Simulation summary

Within r²SCAN+rVV10, MgCdGeCl6 [P42nm] is found to have a mean Bader basin volume (Mg) of 5.6 Å³, a mean Bader basin volume (Cd) of 15.8 Å³, a mean Bader basin volume (Ge) of 16.3 Å³ and a mean Bader basin volume (Cl) of 30.0 Å³.
InGeSbO6 [P42nm, No. 102] was studied in r²SCAN, where its mean Bader basin volume (In) equals 11.0 Å³, its mean Bader basin volume (Ge) equals 6.2 Å³, its mean Bader basin volume (Sb) equals 9.1 Å³ and its mean Bader basin volume (O) equals 12.4 Å³.
ZnCuY [C2/m, No. 12] was studied in r²SCAN, where its mean Bader basin volume (Y) equals 16.2 Å³, its mean Bader basin volume (Cu) equals 19.7 Å³ and its mean Bader basin volume (Zn) equals 19.7 Å³.
Cu4RhLa [Cmmm, No. 65] was studied in r²SCAN, where its mean Bader basin volume (La) equals 20.4 Å³, its mean Bader basin volume (Rh) equals 19.7 Å³ and its mean Bader basin volume (Cu) equals 13.4 Å³.
Zn4AuPt3Sr2 [P-4m2, No. 115] was studied in r²SCAN, where its mean Bader basin volume (Sr) equals 18.2 Å³, its mean Bader basin volume (Pt) equals 27.0 Å³, its mean Bader basin volume (Au) equals 23.9 Å³ and its mean Bader basin volume (Zn) equals 14.4 Å³.
AgBF5 [C2/c, No. 15] was studied in r²SCAN, where its mean Bader basin volume (Ag) equals 15.9 Å³, its mean Bader basin volume (B) equals 1.0 Å³ and its mean Bader basin volume (F) equals 15.4 Å³.
Au2Ag3Pd3 [Pmmm, No. 47] was studied in r²SCAN, where its mean Bader basin volume (Pd) equals 16.0 Å³, its mean Bader basin volume (Ag) equals 15.4 Å³ and its mean Bader basin volume (Au) equals 18.4 Å³.
C6H18Cl4MnN2 [P21/c, No. 14] was studied in r²SCAN+rVV10, where its mean Bader basin volume (N) equals 12.5 Å³, its mean Bader basin volume (H) equals 5.8 Å³, its mean Bader basin volume (Mn) equals 11.1 Å³, its mean Bader basin volume (C) equals 8.4 Å³ and its mean Bader basin volume (Cl) equals 30.2 Å³.
Within r²SCAN, VNi3S4 [P-43m, No. 215] is found to have a mean Bader basin volume (Ni) of 12.8 Å³, a mean Bader basin volume (V) of 8.9 Å³ and a mean Bader basin volume (S) of 24.1 Å³.
Within r²SCAN, SnIn2Ba8 [C2/m, No. 12] is found to have a mean Bader basin volume (Ba) of 39.2 Å³, a mean Bader basin volume (In) of 66.7 Å³ and a mean Bader basin volume (Sn) of 69.4 Å³.
Within r²SCAN, GaRuSc [P-62m, No. 189] is found to have a mean Bader basin volume (Sc) of 10.4 Å³, a mean Bader basin volume (Ru) of 21.6 Å³ and a mean Bader basin volume (Ga) of 16.6 Å³.
Within r²SCAN, La2CF2 [P-3m1, No. 164] is found to have a mean Bader basin volume (La) of 20.6 Å³, a mean Bader basin volume (C) of 21.7 Å³ and a mean Bader basin volume (F) of 14.2 Å³.
Within r²SCAN+U, MgCrO5P [C2/c, No. 15] is found to have a mean Bader basin volume (Mg) of 5.4 Å³, a mean Bader basin volume (Cr) of 7.7 Å³, a mean Bader basin volume (P) of 2.9 Å³ and a mean Bader basin volume (O) of 14.7 Å³.
Within r²SCAN+U, Ba2Sr6Cu3Co5O24 [P2] is found to have a mean Bader basin volume (Ba) of 19.4 Å³, a mean Bader basin volume (Sr) of 15.1 Å³, a mean Bader basin volume (Cu) of 7.3 Å³, a mean Bader basin volume (Co) of 6.8 Å³ and a mean Bader basin volume (O) of 11.5 Å³.
BiGdO4 [C2/c, No. 15] was studied in r²SCAN, where its mean Bader basin volume (Gd) equals 14.1 Å³, its mean Bader basin volume (Bi) equals 13.2 Å³ and its mean Bader basin volume (O) equals 13.5 Å³.
Within r²SCAN+rVV10, MoH5C9O3F3 [P1, No. 1] is found to have a mean Bader basin volume (Mo) of 12.9 Å³, a mean Bader basin volume (H) of 6.1 Å³, a mean Bader basin volume (C) of 10.0 Å³, a mean Bader basin volume (O) of 19.6 Å³ and a mean Bader basin volume (F) of 14.8 Å³.